Q: What does r2SCAN+rVV10 give for Ce<sub>3</sub>TlRb<sub>3</sub>S<sub>8</sub> (R-3m)?
A: The DOS at the Fermi level (SOC included) is 1.06 per eV per atom.

Q: What does r2SCAN+rVV10 give for LaSr<sub>4</sub>Te<sub>5</sub> (I4/mmm)?
A: The DOS at the Fermi level (SOC included) is 0.21 per eV per atom.

Task: estimate the DFT-r2SCAN result for SnPd<sub>6</sub>SbTe (I4mm).
Answer: DOS at the Fermi level (SOC included) 0.30 per eV per atom

Task: estimate the DFT-r2SCAN result for Pt<sub>7</sub>MnSr<sub>2</sub>P<sub>3</sub> (I-4m2).
Answer: DOS at the Fermi level (SOC included) 0.35 per eV per atom

Task: estimate the DFT-r2SCAN result for Al<sub>5</sub>Au<sub>6</sub>Mg (Cmmm).
Answer: DOS at the Fermi level (SOC included) 0.25 per eV per atom

Q: What does DFT-r2SCAN give for PbCuDy (P6<sub>3</sub>mc)?
A: The DOS at the Fermi level (SOC included) is 0.12 per eV per atom.

Q: What does DFT-r2SCAN give for Ir<sub>6</sub>RhNi (P4/mmm)?
A: The DOS at the Fermi level (SOC included) is 0.92 per eV per atom and the spin-orbit-corrected cohesive energy E<sub>coh</sub> is 6.00 eV per atom.

Task: estimate the DFT-r2SCAN result for Sn<sub>2</sub>RhNiSr (P4/nmm).
Answer: DOS at the Fermi level (SOC included) 0.43 per eV per atom

Task: estimate the DFT-r2SCAN result for Ca5Pt2Ag (I4/mcm).
Answer: DOS at the Fermi level (SOC included) 0.64 per eV per atom

Q: What does DFT-r2SCAN give for Mg3In4Sn4 (C2/m)?
A: The DOS at the Fermi level (SOC included) is 0.38 per eV per atom.

Task: estimate the DFT-r2SCAN result for AgPdTe (F-43m).
Answer: DOS at the Fermi level (SOC included) 0.48 per eV per atom

Task: estimate the r2SCAN+rVV10 result for TiTlLiTe<sub>3</sub> (P2<sub>1</sub>/m).
Answer: DOS at the Fermi level (SOC included) 0.04 per eV per atom

Q: What does DFT-r2SCAN give for Au<sub>3</sub>Cr (I4/mmm)?
A: The DOS at the Fermi level (SOC included) is 0.20 per eV per atom.

Task: estimate the DFT-r2SCAN result for Pd<sub>3</sub>ZrHf<sub>2</sub> (Cmmm).
Answer: DOS at the Fermi level (SOC included) 0.86 per eV per atom

Q: What does DFT-r2SCAN give for AuNi<sub>2</sub>Ti (Pmmn)?
A: The DOS at the Fermi level (SOC included) is 0.57 per eV per atom.

Q: What does DFT-r2SCAN give for Cu<sub>4</sub>Ca<sub>2</sub>SbAs<sub>3</sub> (P-4m2)?
A: The DOS at the Fermi level (SOC included) is 0.23 per eV per atom.

Q: What does DFT-r2SCAN give for Au<sub>4</sub>Ba (I4/mmm)?
A: The DOS at the Fermi level (SOC included) is 0.19 per eV per atom.

Q: What does DFT-r2SCAN give for Sn<sub>2</sub>NiCa<sub>2</sub> (C2/m)?
A: The DOS at the Fermi level (SOC included) is 0.48 per eV per atom.

Task: estimate the DFT-r2SCAN result for AlReCr (I4mm).
Answer: DOS at the Fermi level (SOC included) 0.42 per eV per atom

Q: What does DFT-r2SCAN give for La3AcRu (C2/m)?
A: The DOS at the Fermi level (SOC included) is 1.07 per eV per atom.

Q: What does DFT-r2SCAN give for Ti2TaMo (F-43m)?
A: The DOS at the Fermi level (SOC included) is 1.00 per eV per atom.

Task: estimate the DFT-r2SCAN result for Al<sub>3</sub>ZnAu<sub>4</sub>Ca<sub>2</sub> (P-4m2).
Answer: DOS at the Fermi level (SOC included) 0.47 per eV per atom

Q: What does DFT-r2SCAN give for Pb<sub>2</sub>P<sub>3</sub>O<sub>10</sub> (Cm)?
A: The DOS at the Fermi level (SOC included) is 0.32 per eV per atom.

Q: What does DFT-r2SCAN give for SnIn<sub>5</sub>Y<sub>2</sub> (Pbam)?
A: The DOS at the Fermi level (SOC included) is 0.33 per eV per atom.

Q: What does r2SCAN+rVV10 give for Sn<sub>2</sub>MnTl<sub>3</sub>Te<sub>6</sub> (C2/m)?
A: The DOS at the Fermi level (SOC included) is 0.50 per eV per atom.

Task: estimate the DFT-r2SCAN result for iridium diselenide (C2/m).
Answer: DOS at the Fermi level (SOC included) 0.23 per eV per atom

Q: What does r2SCAN+rVV10 give for PdLaSb (P6<sub>3</sub>/mmc)?
A: The DOS at the Fermi level (SOC included) is 0.19 per eV per atom.

Task: estimate the DFT-r2SCAN result for Al<sub>9</sub>Pt<sub>3</sub>Ca<sub>2</sub> (C2/c).
Answer: DOS at the Fermi level (SOC included) 0.16 per eV per atom and spin-orbit-corrected cohesive energy E<sub>coh</sub> 4.57 eV per atom

Q: What does DFT-r2SCAN give for La5Zn2Sn (I4/mcm)?
A: The DOS at the Fermi level (SOC included) is 0.34 per eV per atom.

Q: What does DFT-r2SCAN give for Pu<sub>2</sub>Ce<sub>3</sub>O<sub>9</sub> (I-4m2)?
A: The DOS at the Fermi level (SOC included) is 1.04 per eV per atom.

Q: What does DFT-r2SCAN give for SnIn<sub>2</sub>Pd<sub>2</sub>RhLa<sub>3</sub> (Amm2)?
A: The DOS at the Fermi level (SOC included) is 0.69 per eV per atom.

Task: estimate the DFT-r2SCAN result for Co<sub>2</sub>SbTe<sub>3</sub> (Pm).
Answer: DOS at the Fermi level (SOC included) 0.31 per eV per atom